First-principles data

r2SCAN predicts that an O atom (bonded to 2 In and 2 Ga; 3.94 Å from the defect) at an O vacancy holding one H (charge -1; as H on metal; the missing O was bonded to 1 In and 2 Zn; nearest metals Zn at 1.2 Å, In at 1.9 Å, Zn at 2.1 Å, Ga at 3.1 Å and Zn at 3.7 Å) in a-InGaZnO4 at a low density of 5.53 g/cm³ (remark: not checked against measurements; a learned potential made the glass; metals trap two of the electrons, and in HSE06 such forms are almost never as stable as charge +1; includes a lasting rearrangement of the glass; without the cell's charged background, about 0.2 eV higher per unit of positive charge; with the core hole its sign may differ) has an O 1s binding energy shift in the initial-state approximation, relative to the O mean in the pristine film of 0.71 eV and an initial-state oxygen 1s core-electron binding energy minus that of the same atom without the defect of 0.19 eV.